Simulation summary

V₂Mo₂O₁₁ (R3̄m, no. 166), electrons in the conduction band | HSE06+SOC | peak thermoelectric power factor per relaxation time at 300 K: 12 ×10¹⁰ W/(m K² s) | peak thermoelectric power factor per relaxation time at 600 K: 38 ×10¹⁰ W/(m K² s) | peak thermoelectric power factor per relaxation time at 900 K: 58 ×10¹⁰ W/(m K² s)
AgCuHgGeS₄ (I4̄, no. 82), hole-type charge carriers | r2SCAN+SOC (remark: The undoped crystal's own electrons and holes change the coefficient by 10 μV/K or more up to 10¹⁸ per cm³ at 300 K, up to 10¹⁹ at 600 K and up to 10²⁰ at 900 K, and the second set's often at heavier doping and lower temperature too. Those values, of which some even have their sign reversed, hang on the gap, and on giving electrons and holes the same relaxation time. r2SCAN usually makes a gap too narrow. HSE06 gives these bands a gap of 1.03 eV) | peak thermoelectric power factor per relaxation time at 300 K: 16 ×10¹⁰ W/(m K² s) | peak thermoelectric power factor per relaxation time at 600 K: 46 ×10¹⁰ W/(m K² s) | peak thermoelectric power factor per relaxation time at 900 K: 65 ×10¹⁰ W/(m K² s)
LaAuSn (P6₃mc, no. 186), electrons in the conduction band | r2SCAN+SOC (remark: The undoped crystal's own electrons and holes change the coefficient by 10 μV/K or more up to 10²¹ per cm³ at 300 K, up to 10²¹ at 600 K and up to 10²¹ at 900 K, and the second set's often at heavier doping and lower temperature too. Those values, of which some even have their sign reversed, hang on the overlap, and on giving electrons and holes the same relaxation time. r2SCAN can close a real gap) | peak thermoelectric power factor per relaxation time at 300 K: 21 ×10¹⁰ W/(m K² s) | peak thermoelectric power factor per relaxation time at 600 K: 34 ×10¹⁰ W/(m K² s) | peak thermoelectric power factor per relaxation time at 900 K: 31 ×10¹⁰ W/(m K² s)
Ag₂In₂TeS₃ (C2, no. 5), electrons in the conduction band | r2SCAN+SOC (remark: The undoped crystal's own electrons and holes change the coefficient by 10 μV/K or more up to 10¹⁸ per cm³ at 900 K, and the second set's often at heavier doping and lower temperature too. Those values hang on the gap, and on giving electrons and holes the same relaxation time. r2SCAN usually makes a gap too narrow. HSE06 gives these bands a gap of 1.29 eV) | peak thermoelectric power factor per relaxation time at 300 K: 1.3 ×10¹⁰ W/(m K² s) | peak thermoelectric power factor per relaxation time at 600 K: 3.6 ×10¹⁰ W/(m K² s) | peak thermoelectric power factor per relaxation time at 900 K: 6.6 ×10¹⁰ W/(m K² s)